DFT results

monoclinic cesium gallium telluride CsGaTe₂ in C2/c, No. 15 by r2SCAN+rVV10 → volume 39.9 Å³/atom